Task: estimate the PBEsol result for the (11-20) surface of Ti2OS2 (P-6m2) (5.0 Å film).
Answer: WF 4.50 eV

Task: estimate the LDA result for Al4Eu (I4/mmm, no. 139) (remark: doubtful).
Answer: density of states N(E) averaged over approximately E_F ± 0.2 eV 0.402 states/eV per atom and spin polarisation near the Fermi level 28.06 %

Q: What does r²SCAN+D3(BJ) give for the hexagonal antiperovskite Ba3NNa(11-20) surface (8.3 Å film)?
A: The WF is 2.58 eV.

Q: What does PBEsol give for the CuZn(11-20) surface (R-3m, no. 166) (3.9 Å film)?
A: The E_surf is 1.98 J m⁻².

Q: What does PET-MAD-S 1.6 (machine-learned potential) give for the (010) surface of K2PbSiTe4 (C2/m) (10.5 Å film)?
A: The E_surf is 0.02 J m⁻².

Q: What does PET-OMAD-S (machine-learned potential) give for a neutral Te vacancy defect (VTe) in hexagonal zinc telluride (P63mc, no. 186) (36-atom cell, Zn-rich)?
A: The formation energy E_f is 2.30 eV.

Q: What does PBEsol give for a neutral Ga vacancy defect (VGa) in a sheet of ordered In0.5Ga0.5Se (48-atom cell)?
A: The theoretical largest energy gap near the Fermi level is 1.112 eV and the theoretical energy separation between the highest filled and lowest empty states is 0.000 eV.

Q: What does LDA (VWN) give for 4H-copper (P63/mmc, no. 194)?
A: The density of states N(E) averaged over approximately E_F ± 0.2 eV is 0.306 states/eV per atom and the avg. Fermi velocity v_F is 9.815 10⁵ m/s.

Task: estimate the PBEsol result for the (11-20) surface of Zr2IrAuSn2 (R3m) (11.3 Å film).
Answer: E_surf 1.87 J m⁻²

Task: estimate the PW91 result for the (010) surface of Co4HfZrSi4 (C2/m) (3.7 Å film) (remark: doubtful: it includes the strain energy of another functional's geometry).
Answer: E_surf 2.45 J m⁻²

Task: estimate the LDA result for the AsCoLi(001) surface (P4/nmm, no. 129) (6.1 Å film) (remark: doubtful: it includes the strain energy of another functional's geometry).
Answer: E_surf 0.48 J m⁻²

Q: What does PBEsol give for HfN3Ti2 (P-3m1, no. 164) (remark: doubtful: it includes the strain energy of another functional's geometry)?
A: The heat of formation is -1.93 eV/atom.

Task: estimate the HSE06@PBE result for zinc metasilicate ilmenite.
Answer: theoretical bandgap energy 5.47 eV

Task: estimate the LDA result for IrNi2Cu (Pmmm) (remark: doubtful: it includes the strain energy of another functional's geometry).
Answer: heat of formation 0.11 eV/atom

Q: What does PBE give for HfO8TiV2 (C222, no. 21) (remark: doubtful: it includes the strain energy of another functional's geometry)?
A: The heat of formation is -2.83 eV/atom.

Q: What does PET-OMat-S (machine-learned potential) give for Hf5N7Zr2 (R-3m, no. 166)?
A: The c44 is 166.4 GPa and the Voigt-Reuss-Hill Poisson ratio ν_VRH is 0.269.